At the r2SCAN level, Pd4PtZn5 (P4/mmm) shows a B_0 of 168 GPa.